r2SCAN run on orthorhombic Zn₆SSe₅ in Pmm2, cadmium substituting for zinc (site 3 of 4), 1 out of 24 finished: substitution energy = 0.34 eV